Simulation summary

At the r²SCAN+rVV10 level, a 5-layer stack of BN in Ab Bc Ca Ac Ba stacking (sites lettered from the bottom, anions in capitals) (remark: not checked against measurements) shows an average electrostatic potential at the atoms of layer 2 relative to those of layer 1 (layers numbered from the bottom) of 143.0 mV, a sheet density of electrons donated by layer 1 to layer 2 above of -3.27 ×10¹² cm⁻², an average electrostatic potential at the atoms of layer 3 relative to those of layer 2 (layers numbered from the bottom) of 125.1 mV, a sheet density of electrons donated by layer 2 to layer 3 above of -3.24 ×10¹² cm⁻², an average electrostatic potential at the atoms of layer 4 relative to those of layer 3 (layers numbered from the bottom) of -1.8 mV and a sheet density of electrons donated by layer 3 to layer 4 above of 0.01 ×10¹² cm⁻².
At the LDA level, a 3-layer stack of WSi2N4 in AbBcBbA BcCaCcB CaAbAaC stacking (sites lettered from the bottom, anions in capitals) (remark: not checked against measurements) shows an average electrostatic potential at the atoms of layer 2 relative to those of layer 1 (layers numbered from the bottom) of 140.6 mV and an average electrostatic potential at the atoms of layer 3 relative to those of layer 2 (layers numbered from the bottom) of 135.7 mV.
According to rev-vdW-DF2 with spin-orbit coupling, a 5-layer stack of WS2 in AbA CaC AcA BaB AbA stacking (sites lettered from the bottom, anions in capitals) (remark: not checked against measurements) has an average electrostatic potential at the atoms of layer 2 relative to those of layer 1 (layers numbered from the bottom) of 67.7 mV, an average electrostatic potential at the atoms of layer 3 relative to those of layer 2 (layers numbered from the bottom) of 0.8 mV, an average electrostatic potential at the atoms of layer 4 relative to those of layer 3 (layers numbered from the bottom) of 60.0 mV and an average electrostatic potential at the atoms of layer 5 relative to those of layer 4 (layers numbered from the bottom) of -8.3 mV.
At the rev-vdW-DF2 with spin-orbit coupling level, a 3-layer stack of MoSi2N4 in AbBcBbA BcCaCcB CbBaBbC stacking (sites lettered from the bottom, anions in capitals) (remark: not checked against measurements) shows an average electrostatic potential at the atoms of layer 2 relative to those of layer 1 (layers numbered from the bottom) of 138.1 mV and an average electrostatic potential at the atoms of layer 3 relative to those of layer 2 (layers numbered from the bottom) of -0.7 mV.
According to rev-vdW-DF2 with spin-orbit coupling, a 4-layer stack of H-MoTe2 in AbA CaC BcB CbC stacking (sites lettered from the bottom, anions in capitals) (remark: not checked against measurements) has an average electrostatic potential at the atoms of layer 2 relative to those of layer 1 (layers numbered from the bottom) of 65.5 mV, an average electrostatic potential at the atoms of layer 3 relative to those of layer 2 (layers numbered from the bottom) of 57.7 mV and an average electrostatic potential at the atoms of layer 4 relative to those of layer 3 (layers numbered from the bottom) of -6.5 mV.
According to r²SCAN+rVV10, a 5-layer stack of MoS2 in AbA BcB AbA BaB CbC stacking (sites lettered from the bottom, anions in capitals) (remark: not checked against measurements) has an average electrostatic potential at the atoms of layer 2 relative to those of layer 1 (layers numbered from the bottom) of -45.9 mV, a sheet density of electrons donated by layer 1 to layer 2 above of 1.70 ×10¹² cm⁻², an average electrostatic potential at the atoms of layer 3 relative to those of layer 2 (layers numbered from the bottom) of 54.5 mV, a sheet density of electrons donated by layer 2 to layer 3 above of -1.78 ×10¹² cm⁻², an average electrostatic potential at the atoms of layer 4 relative to those of layer 3 (layers numbered from the bottom) of 0.7 mV and a sheet density of electrons donated by layer 3 to layer 4 above of 0.05 ×10¹² cm⁻².
At the rev-vdW-DF2 with spin-orbit coupling level, a 4-layer stack of InSe in AbbA BccB CbbC BccB stacking (sites lettered from the bottom, anions in capitals) (remark: not checked against measurements) shows an average electrostatic potential at the atoms of layer 2 relative to those of layer 1 (layers numbered from the bottom) of 9.0 mV, an average electrostatic potential at the atoms of layer 3 relative to those of layer 2 (layers numbered from the bottom) of -0.2 mV and an average electrostatic potential at the atoms of layer 4 relative to those of layer 3 (layers numbered from the bottom) of -18.9 mV.
According to rev-vdW-DF2, a 5-layer stack of WSe2 in AbA CaC BcB CbC BaB stacking (sites lettered from the bottom, anions in capitals) (remark: not checked against measurements) has an average electrostatic potential at the atoms of layer 2 relative to those of layer 1 (layers numbered from the bottom) of 62.0 mV, an average electrostatic potential at the atoms of layer 3 relative to those of layer 2 (layers numbered from the bottom) of 52.5 mV, an average electrostatic potential at the atoms of layer 4 relative to those of layer 3 (layers numbered from the bottom) of -0.1 mV and an average electrostatic potential at the atoms of layer 5 relative to those of layer 4 (layers numbered from the bottom) of -61.1 mV.
At the rev-vdW-DF2 level, a 3-layer MoSe2 slab in the AbA-CaC-AcA stacking configuration (sites lettered from the bottom, anions in capitals) (remark: not checked against measurements) shows an average electrostatic potential at the atoms of layer 2 relative to those of layer 1 (layers numbered from the bottom) of 61.4 mV and an average electrostatic potential at the atoms of layer 3 relative to those of layer 2 (layers numbered from the bottom) of -9.1 mV.
According to rev-vdW-DF2 with spin-orbit coupling, a stack of α-In2Se3-type Ga2Se3 (fourfold side up), α-In2Se3-type Ga2Se3 (fourfold side down) and α-In2Se3-type Ga2Se3 (fourfold side down) (bottom to top) in AcBbA BaAcB AbBcA stacking (sites lettered from the bottom, anions in capitals) (remark: not checked against measurements; rough, as the gap is nearly or fully closed) has an average electrostatic potential at the atoms of layer 2 relative to those of layer 1 (layers numbered from the bottom) of 106.5 mV and an average electrostatic potential at the atoms of layer 3 relative to those of layer 2 (layers numbered from the bottom) of -789.4 mV.
According to HSE06 on r²SCAN+rVV10 geometries, a stack of α-In2Se3-type In2S3 (fourfold side down), α-In2Se3-type In2S3 (fourfold side up) and α-In2Se3-type In2S3 (fourfold side down) (bottom to top) in AbBcA BcAaB AbBcA stacking (sites lettered from the bottom, anions in capitals) (remark: not checked against measurements) has an average electrostatic potential at the atoms of layer 2 relative to those of layer 1 (layers numbered from the bottom) of 8.8 mV and an average electrostatic potential at the atoms of layer 3 relative to those of layer 2 (layers numbered from the bottom) of -8.5 mV.
According to rev-vdW-DF2, a stack of α-In2Se3 (fourfold side down), α-In2Se3 (fourfold side down) and α-In2Se3 (fourfold side up) (bottom to top) in AbBcA BaAcB AcBbA stacking (sites lettered from the bottom, anions in capitals) (remark: not checked against measurements; rough, as the gap is nearly or fully closed) has an average electrostatic potential at the atoms of layer 2 relative to those of layer 1 (layers numbered from the bottom) of -759.3 mV and an average electrostatic potential at the atoms of layer 3 relative to those of layer 2 (layers numbered from the bottom) of 86.6 mV.